DFT results

[r2SCAN meta-GGA] monoclinic Na2ZnSnSeS3 (Cm): average distance between S and its 4 nearest neighbours = 2.559 Å, average distance between Se and its 4 nearest neighbours = 2.660 Å
[MACE-MPA-0 (machine-learned potential)] GaAl4Sb3As2 (R3m): cell volume per atom = 27.3 Å³/atom
[r²SCAN+rVV10] trigonal NbMoSe2Te2 (P3m1): ΔHf = -0.62 eV atom⁻¹
[DFT (PBEsol)] BaIn2Sb (P4mm) (remark: without LO-TO splitting): highest Γ-point phonon frequency = 133 cm⁻¹
[BEEF-vdW] orthorhombic Ca2MnO3 (Immm): cell volume per atom = 13.3 Å³/atom
[HSE06+D3] monoclinic CuNCO (P21/m): cell volume per atom = 14.5 Å³/atom
[BEEF-vdW] hexagonal RbScO2 (P63/mmc), at 4.5 GPa (remark: without LO-TO splitting): highest Γ-point phonon frequency = 590 cm⁻¹
[AM05] cubic TiCoCuIn (F-43m): ΔHf = -0.16 eV atom⁻¹